Computed values

When Au5Si3Y2 [Cmc2_1] is calculated with r2SCAN meta-GGA, the mean Y Bader volume is 14.7 Å^3, the mean Au Bader volume is 22.6 Å^3 and the mean Si Bader volume is 14.8 Å^3.

When BCaMnO4 [Pnma] is calculated with r2SCAN+U, the minimum boron–oxygen bond distance d_min is 1.38 Å, the minimum manganese–oxygen bond distance d_min is 1.87 Å and the minimum calcium–oxygen bond distance d_min is 2.33 Å.

When Bi3LaSe6 [P2_1/m] is calculated with r2SCAN+rVV10, the volume is 29.2 Å³ per atom.

When DySe4U [C2/m] is calculated with r2SCAN+rVV10 shifted to the HSE06 gap, the static refractive index n(0) is 2.72, the electronic contribution to the dielectric constant is 7.41, the refractive index at a wavelength of 589 nm is 3.40, the long-wavelength birefringence is 0.368, the birefringence (λ = 589 nm) is 0.756 and the energy at which direct absorption first reaches 1 per micrometre is 1.84 eV.